Computed values

Q: What does r2SCAN+rVV10 give for the point defect N_{O} (site 3 of 4) in monoclinic ordered Mg0.75Cd0.125Zn0.125O (C2/m) (6.25% N substitution)?
A: The net spin moment of the cell is 1 μB and the largest spin moment on one atom is 0.606 μB.

Task: estimate the r2SCAN+D3(BJ)-ATM result for the point defect Sb_{Te} (site 2 of 2) in monoclinic ordered AgGaSe0.5Te1.5 (C2) (substituted fraction x = 1/12).
Answer: net spin moment of the cell 0.929 μB and largest spin moment on one atom 0.217 μB

Task: estimate the DFT (PBEsol) result for the point defect Hf_{Sc} in rhombohedral scandium molybdenum oxide (Sc3MoO6) (R-3) (substituted fraction x = 1/12) (remark: doubtful: two programs disagree under PBEsol).
Answer: net spin moment of the cell 11 μB

Task: estimate the r2SCAN+D3(BJ)-ATM result for the point defect P_{O} (next to 1 Hf, 2 La and 1 Sr) in rhombohedral strontium lanthanum hafnium oxide (SrLa2HfO6) (R3) (substituted fraction x = 1/18).
Answer: net spin moment of the cell 1 μB and largest spin moment on one atom 0.583 μB

Task: estimate the DFT (PBEsol) result for the point defect Ba_{Gd} in gadolinium titanate pyrochlore (substituted fraction x = 1/8).
Answer: net spin moment of the cell 48 μB and largest spin moment on one atom 6.820 μB

Task: estimate the vdW-DF2 result for a neutral Cr-on-In antisite in a sheet of InCrS3 (20-atom cell).
Answer: net spin moment of the cell 15 μB and largest spin moment on one atom 2.884 μB

Q: What does r2SCAN meta-GGA give for the point defect Nb_{Sc} in cubic intermetallic ScRhZn4 (F-43m) (substituted fraction x = 1/4)?
A: The net spin moment of the cell is 2 μB and the largest spin moment on one atom is 1.193 μB.

Q: What does r2SCAN+rVV10 give for the point defect P_{O} (1-fold site) in alpha-divanadium pentoxide (substituted fraction x = 1/20)?
A: The net spin moment of the cell is 5 μB and the largest spin moment on one atom is 1.219 μB.

Q: What does TASK give for the point defect C_{N} (site 2 of 3) in alpha-phosphorus(V) nitride (C2/c) (substituted fraction x = 1/20)?
A: The net spin moment of the cell is 0.998 μB and the largest spin moment on one atom is 0.413 μB.

Q: What does HSE06 hybrid DFT give for the point defect V_{Ir}^{×} (site 2 of 7) in orthorhombic intermetallic Fe3Ir13 (Amm2) (32-atom host supercell) (remark: doubtful)?
A: The net spin moment of the cell is 21.06 μB.

Task: estimate the DFT (PBEsol) result for the point defect P_{Se} (2-fold site) in orthorhombic Ge2 Na2 Se6 Zn1 (Fmmm) (substituted fraction x = 1/24) (remark: doubtful: the moment doesn't fit the electron count, so bands are partly filled on this k-mesh).
Answer: net spin moment of the cell 0.899 μB and largest spin moment on one atom 0.324 μB

Q: What does DFT (PBEsol) give for the point defect Re_{Lu} in monoclinic lutetium vanadate (C2/c) (substituted fraction x = 1/4)?
A: The net spin moment of the cell is 2 μB.

Task: estimate the DFT (PBEsol) result for Bi substituting for Zr (site 1 of 2) in Zr3TiO8 (Cmmm) (1 in 6) (remark: doubtful).
Answer: net spin moment of the cell 0.500 μB and largest spin moment on one atom 0.074 μB

Q: What does TASK give for a vanadium dopant on a Ge site in post-perovskite magnesium metagermanate (substituted fraction x = 1/6)?
A: The net spin moment of the cell is 1 μB and the largest spin moment on one atom is 1.089 μB.

Q: What does HSE12s give for the point defect V_{Pd}^{×} (site 3 of 4) in tetragonal intermetallic FePd9Sn2 (P4/mmm) (24-atom host supercell)?
A: The net spin moment of the cell is 9.278 μB and the largest spin moment on one atom is 4.076 μB.

Q: What does DFT-LDA give for the point defect Bi_{Te} in orthorhombic Sc2 Se2 Te1 (Immm) (substituted fraction x = 1/9) (remark: doubtful: the moment doesn't fit the electron count, so bands are partly filled on this k-mesh)?
A: The net spin moment of the cell is 0.721 μB and the largest spin moment on one atom is 0.198 μB.

Q: What does r2SCAN meta-GGA give for N substituting for O in MgAc2NiO6 (Fm-3m) (1 in 24)?
A: The net spin moment of the cell is 1 μB and the largest spin moment on one atom is 0.616 μB.

Task: estimate the r2SCAN meta-GGA result for H substituting for O in ZrSiO4 (I41/amd) (1 in 24).
Answer: net spin moment of the cell 1 μB and largest spin moment on one atom 0.219 μB

Task: estimate the mTASK result for the point defect Mn_{Co} in rhombohedral cobalt tin fluoride (CoSnF6) (R-3) (substituted fraction x = 1/4).
Answer: net spin moment of the cell 14 μB and largest spin moment on one atom 4.746 μB

Task: estimate the r2SCAN+rVV10 result for the point defect Cu_{Ge} in cubic nickel orthogermanate (Fd-3m) (substituted fraction x = 1/8) (remark: doubtful).
Answer: net spin moment of the cell 29 μB and largest spin moment on one atom 1.669 μB

Q: What does DFT-LDA give for the point defect Fe_{Ti} (6-fold site) in Ti4AlN3 MAX phase (12.5% Fe substitution) (remark: doubtful: the moment doesn't fit the electron count, so bands are partly filled on this k-mesh)?
A: The net spin moment of the cell is 3.6 μB and the largest spin moment on one atom is 3.096 μB.

Task: estimate the DFT (PBEsol) result for the point defect Hg_{Al} in cubic intermetallic TiAuAl (F-43m) (substituted fraction x = 1/8) (remark: doubtful: the moment doesn't fit the electron count, so bands are partly filled on this k-mesh).
Answer: net spin moment of the cell 0.775 μB and largest spin moment on one atom 0.139 μB

Q: What does r2SCAN+rVV10 give for the point defect Nb_{Cr} in orthorhombic magnesium cobalt chromium sulfide (MgCoCrS4) (Imma) (substituted fraction x = 1/4) (remark: doubtful: the moment doesn't fit the electron count, so bands are partly filled on this k-mesh)?
A: The net spin moment of the cell is 10.78 μB and the largest spin moment on one atom is 2.857 μB.

Task: estimate the vdW-DF result for the point defect S_{O} (site 1 of 2) in rhombohedral strontium iridium oxide (Sr3IrO6) (R-3) (substituted fraction x = 1/24) (remark: not the ground state).
Answer: net spin moment of the cell 12 μB and largest spin moment on one atom 1.505 μB